First-principles data

Ba2FeNbO6 (space group P4/mmm, #123), +3% strain applied along the [100] axis; DFT (PBEsol) (remark: not the ground state); net magnetic moment μ 0.39 Bohr magnetons per atom
YMnO3 (space group P63cm); PBE+U; net magnetic moment μ 0.80 Bohr magnetons per atom [expt.: YMnO3 (hexagonal, P63cm): saturation moment per atom 0.04 μB (in a saturating field, average per Mn over oxygen-deficient strained film on Al2O3 with coexisting ferromagnetic and antiferromagnetic regions, SQUID magnetometry)]
Co3Ir (space group Pmm2), +3% biaxial strain in the (001) plane; DFT (r2SCAN); net magnetic moment μ 1.65 Bohr magnetons per atom
WNi2Al (space group Fm-3m, #225), using the WRu2Al cell parameters; DFT (PBE); net magnetic moment μ 0.00 Bohr magnetons per atom